Simulation summary

According to DFT (r2SCAN), an O atom (bonded to 3 In and 1 Ga; 3.30 Å from the defect) at an O vacancy with one H 4.2 Å away (charge -1; as H on metal; the missing O was bonded to 2 In and 2 Ga; the metals nearest to the vacant site are In at 1.6 Å, Zn at 1.8 Å, Ga at 1.9 Å, Ga at 3.1 Å and Ga at 3.6 Å) in amorphous In-Ga-Zn oxide (In:Ga:Zn = 2:3:1) (remark: not checked against measurements; a learned potential made the glass; it may ionize in a larger cell; metals trap two of the electrons, and in HSE06 such forms are almost never as stable as charge +1; without the cell's charged background, about 0.2 eV higher per unit of positive charge; with the core hole its sign may differ) has an O 1s XPS binding energy shift (initial-state approximation) referenced to the mean of all O sites in the defect-free film of 0.35 eV and a defect-induced initial-state shift in the O 1s binding energy of the same atom of -0.12 eV. At the DFT (LDA) level, zinc blende ZnO co-doped with 8.33% Li and 8.33% B on the cation sites (fully relaxed, single Zn₄₀Li₄B₄O₄₈ SQS) (remark: the same calculation in HSE06 missed its lab check) shows a computed band-gap energy (counting any defect levels) of 1.15 eV. At the ωB97M-V/SMD//B3LYP-D4 with no outer waters level, the aqueous conversion of [As(C3H3O4)2(OH)4]⁻ (octahedral, singlet, ligand bound by 2 carboxyl O, protonated at carboxyl O ×2) to [As(C3H2O4)2(OH)2]⁻ (octahedral, singlet, ligand bound by 4 carboxyl O) (balanced by liquid water; ligand, in any protonation state: malonate) (remark: not checked against measurements) shows a Gibbs energy change under standard-state conditions at 25 °C of -21.8 kJ mol⁻¹. At the HISS level, fluorine interstitial near the heterointerface of an amorphous Al₂O₃ film on amorphous InGaZn₄O₇ (3.7 Å into the amorphous Al2O3 from interface 1, bonded to 1 Al at charge +1, bonded to 2 Al at charge -1, Fermi level at the VBM of amorphous InGaZn4O7, against F2 molecules) (remark: one site in one model; includes a wider rearrangement of the stack; the defect moves or rebonds away from this site; its depth differs with its charge; not checked against measurements) shows an E_f (q = +1) of -2.81 eV. At the rev-vdW-DF2//r2SCAN+rVV10 level, the reaction 1/2 Cl2(g) → Cl(surface) on clean In₀.₅Ga₀.₅As(110) surface after uptake of 8.2 Cl atoms/nm² (1.46 nm² surface cell) (remark: r2SCAN+rVV10 missed its lab check on metals; a rebuilt layer, which a real surface needn't reach; the alloy is an ordered stand-in) shows an integral reaction energy at this coverage, averaged from zero coverage of -1.66 eV and a mean ΔE_rxn from 5.5 nm⁻² up to this coverage of -1.44 eV. According to DFT (r2SCAN), solute Nb atoms in Mo₃Si (space group Pm3̄n, No. 223) (chemical potentials bounded by the elemental phases or spontaneous vacancy formation, competing compounds not considered) (remark: not checked against measurements) has an equilibrium activation energy for diffusion by the interstitial mechanism, relative to its most stable site (Mo-rich limit) of 9.46 eV and an equilibrium activation energy for diffusion by the interstitial mechanism, relative to its most stable site (Si-rich limit) of 9.90 eV. According to DFT (r2SCAN), an extra Nb atom in amorphous Ta39Al14N47 (relaxed from the largest voids, mean over sites) (remark: this method missed its lab check; a learned potential made the glass; single hops understate the barrier to diffusion) has an Em of the easiest single hop of 1.69 eV and a solution energy at the saddle point of the lowest-barrier hop, relative to bulk Nb of 2.79 eV. At the PBE0-D3(BJ)//ωB97X-D3(BJ) level, the Al(CH₃)₂Cl···CH₃C(O)OH reactant complex on the gas-phase protonolysis pathway to Al(CH₃C(O)O)(CH₃)Cl + CH₄ (calculated as a singlet) (remark: not checked against measurements) shows a ΔH(298 K) relative to separated reactants of -124.2 kJ mol⁻¹. According to r2SCAN+rVV10, vacancy-compensated Hf-doped AlN in the layered hexagonal phase, kept flat, with 6.25% Hf and 2.08% vacancies per cation site (epitaxially strained to the (0001) plane of the wurtzite phase at -3% biaxial strain, single Al₄₄Hf₃N₄₈ SQS) has a unit-cell volume per cation site of 18.87 Å³, a c/a of 1.544 and a (σxx + σyy)/2 with z along the plane normal, tensile positive of -50.4 GPa. At the ωB97X-D3(BJ) level, the reactant complex of the gas-phase ligand exchange Ni(tmeda)Cl2 + Al(C2H5)3 → Ni(tmeda)(C2H5)Cl + Al(C2H5)2Cl (triplet; tmeda: tetramethylethylenediamine) shows an entropy with respect to the infinitely separated reactants (298 K, 1 bar) of -212.0 J/(mol K), a r(Ni–Al) for the extra bond linking the two reactants of 2.58 Å, a Ni-Al Mayer bond order (extra bond between the reactants) of 0.18, a r(Ni–C) for the extra bond linking the two reactants of 2.57 Å, a Ni-C Mayer bond order (extra bond between the reactants) of 0.23 and a Hirshfeld fragment charge (first reactant) of 0.17 e. According to rev-vdW-DF2, the band of the O-H stretch of hydrogen-bonded OH bonded to two Hf (the lower in wavenumber of 2 such; one mode per cell) at the reacting site after the step O-H* + Si(nPr)Cl3 → O-Si(nPr)Cl2* + HCl on hydroxylated m-HfO₂(1̄11) with 2.3 terminal and 2.3 bridging OH groups per nm² (cell area 1.3 nm²) (remark: not checked against measurements; the product may have lower forms) has an integrated IR absorption intensity per cell, polarised along the surface normal of 17 km/mol. At the RPBE level, Ti interface diffusion at the Mo(110) ∥ β-Si₃N₄(0001) CSL interface (near-coincidence 15:2 cell, rotated through 19.5°, Si₃N₄ layer under 3.6% and 1.5% in-plane strain) (remark: the same calculation in r2SCAN missed its lab check; an idealized interface) shows a diffusion activation energy along [1̄11], including any defect formation of 3.77 eV, a diffusion activation energy along [11̄2], including any defect formation of 3.77 eV, an activation energy in the easiest direction minus the bulk value of -0.33 eV and an activation energy in the easiest direction minus the bulk value, plus the segregation energy of -0.92 eV. At the ωB97M-V/C-PCM//B3LYP-D4 level, the H₃PO₄-mediated hydrolysis of the Si–Br bond on halogen-etched silicon in aqueous media (cluster model: Si(SiH₃)₃–Br) (extra explicit waters: 3, etchant: 1 M, mechanism: associative) (remark: this method missed its lab check; the change with temperature is unreliable; another of the molecules may react from a side branch more easily; rough, as its top isn't a saddle) shows a decadic logarithm of the Eyring–Polanyi rate per bond in s⁻¹ at 80 °C with etchant at 1 mol dm⁻³ of 6.0 and a decadic logarithm of the Eyring–Polanyi rate per bond in s⁻¹ at 160 °C with etchant at 1 mol dm⁻³ of 5.2. At the hybrid DFT (HSE06) level, a complex of H in an interstitial position and a Si-site vacancy in zincblende SiGe (alloy with ordered site occupancy, spin-only moment 0 μ_B at charge state +1, 1 μ_B at charge state 0) shows a trap level Et − Ev (0/1+) of 0.10 eV and a trap depth Ec − Et (0/1+) of 0.99 eV. At the r2SCAN+rVV10 level, a zero-bias MIM junction of FE Hf₀.₅Zr₀.₅O₂(001) (Pca2_1) with W(110) on both sides (8 cation planes thick, ordered alloy, bcc W strained to fit the film, abrupt single-domain model, polarization counted from cubic fluorite, with Zr in place of all the outermost cations at its top interface, polarized toward the top interface) (remark: the same calculation in HSE06 missed its lab check) shows a Schottky barrier for electrons ΦBn (P away from the contact) of 1.57 eV, an electron barrier Φe at the interface with positive bound polarization charge of 2.11 eV, a hole barrier Φh at the interface with negative bound polarization charge of 3.05 eV and a hole Schottky barrier height with polarization pointing toward the interface of 2.51 eV. According to harmonic transition-state theory on RPBE//rev-vdW-DF2, HCOOH* → CHOH* + O* on EtCp-precovered Ir(111) (1.2 EtCp/nm²) (surface cell area 1.61 nm²) has a 300 °C reverse rate constant per site at unit coverages, log10(k/s⁻¹) of 6.3. At the DFT-PBEsol level, CoAl (space group Pm3̄m, No. 221) (under uniaxial strain perpendicular to (100), in-plane lattice parameters fixed) shows a true tensile stress at 1.2% strain of 3.38 GPa, a true tensile stress at 3% strain of 7.69 GPa, a true tensile stress at 6% strain of 13.5 GPa, a true tensile stress at 9% strain of 18.3 GPa, a true tensile stress at 12% strain of 22.2 GPa and a true tensile stress at 15% strain of 25.1 GPa. At the PBEsol ΔSCF on r2SCAN geometries level, Ti on Al's site next to Zn on Al's site in wurtzite AlN (space group P63mc) (charge 0, atom: Zn with 4 N at 2.00 to 2.07 Å, part of the defect) (remark: such values missed their lab check, which had only other elements) shows a Zn 2p core-level binding energy shift relative to substitutional Zn on the Al site in charge state -1 of 0.63 eV. At the DFT (r2SCAN) level, a near-interface Si-O bond in monoclinic HfO₂(001) on a-SiO₂ (0.6 Å into the amorphous SiO2 from interface 1, total charge 0, reaction: Si-O + NH3 → Si-NH2 + H-O) (remark: one path at one site in one model; the bonds that change differ from those named; more than one step, with one saddle converged; not checked against measurements) shows a forward reaction barrier of 1.60 eV and an activation energy of the reverse reaction of 1.27 eV. According to harmonic transition-state theory on RPBE//rev-vdW-DF2, MoO₂(CH₃)I(ads) → MoO₂I(ads) + CH₃(ads) on Mo(111) (remark: a pose with a barely broken bond is lower) has a 300 °C reverse rate constant per site at unit coverages, log10(k/s⁻¹) of 9.3. According to ωB97M-V/SMD//B3LYP-D4, the Si–H bond of SiH₂(GeH₃)–H, a SiGe cluster model, cleaved by F⁻ with NH₄⁺ in water (associative mechanism, 3 additional explicit waters, preformed etchant complex at 1 mol/L) (remark: this method missed its lab check) has an Eel(reactant complex) − Eel(separated reactants) of -22.4 kJ mol⁻¹, an electronic energy of the first transition state (Si-F bond formation) relative to the separated reactants of 7.8 kJ mol⁻¹, a ΔE_elec of the intermediate (adduct) vs. separated reactants of -9.0 kJ mol⁻¹, an Eel(TS2, Si–H breaking and H transfer) − Eel(separated reactants) of 49.8 kJ mol⁻¹ and an electronic energy of the product complex relative to the isolated reactants of -58.3 kJ mol⁻¹. According to DFT (r2SCAN), a Ga atom (bonded to 4 O; 3.13 Å from the defect) at interstitial H (charge +1; as a hydroxyl; nearest metals Ga at 2.4 Å, Zn at 2.5 Å, Ga at 2.6 Å, Ga at 3.0 Å and Ga at 3.1 Å) in amorphous Ga-Zn oxide (Ga:Zn = 2:1) (remark: such values missed their lab check; a learned potential made the glass) has a ⁷¹Ga NMR quadrupolar coupling parameter C_Q of -8.8 MHz and an EFG asymmetry parameter η of 0.15. At the DFT (r2SCAN) level, Hf diffusing by the vacancy mechanism in RuSi (space group Pm3̄m, No. 221) (substitutional on the Si site, paired with V_Si) shows a Bader atomic charge of hafnium in the transition-state configuration of 1.64 e, a local magnetic moment on Hf in the transition state of 0 μB, a relaxation volume at the saddle point of 7.9 Å³, a minimum Hf-Ru distance at the transition state of 2.41 Å and a minimum Hf-Si distance at the transition state of 3.13 Å. At the ωB97X-D3(BJ) level, the reactant complex of the gas-phase abstraction Rh(EtCp)(CO)2 + CH3 → Rh(cyclo[C(CHCH3)CHCHCHCH])(CO)2 + CH4 (doublet) shows an entropy with respect to the infinitely separated reactants (298 K, 1 bar) of -103.0 J/(mol K), a Hirshfeld fragment charge (first reactant) of 0.01 e and a net spin population (α − β) on the first reactant moiety of 0.02.